First-principles data

Formula  Symmetry  Case  Functional  Result  experiment
silver(I) selenide(010) surface  Pnma  film thickness 7.2 Å  hybrid DFT (HSE06)  calculated smallest direct gap 1.210 eV  bulk Ag2Se (P212121): band gap 0.08 eV (293 K)
Ge2NiYZn(100) surface  I-4m2  film thickness 8.0 Å  hybrid DFT (HSE06)  density of states within about 0.2 eV of the Fermi level 0.349 states/eV per atom  -
FeNi2Rh  P4/mmm  -  DFT (PBEsol)  density of states within about 0.4 eV of the Fermi level 1.007 states/eV per atom; spin polarisation near the Fermi level -14.05 %; largest spin moment on one atom 2.905 μB  -
Mo2O9Zn3  P21/m  -  N12-SX  calculated widest gap near the Fermi level 4.706 eV; calculated gap between filled and empty levels 4.706 eV  -
Y2Ga2Se  R-3m  (11-20) surface, 6.1 Å film  hybrid DFT (HSE06)  work function 3.7 eV  -
MgZn2O3  C2221  (110) surface, 8.6 Å film  DFT-LDA  electron affinity 5.1 eV  -
CuIO6Sr(11-20) surface  P312  film thickness 5.1 Å  hybrid DFT (HSE06)  electron affinity 5.1 eV  -
ZnInAsTe  R3m  (11-20) surface, 4.3 Å film  DFT (r2SCAN)  calculated band gap 2.0 eV  -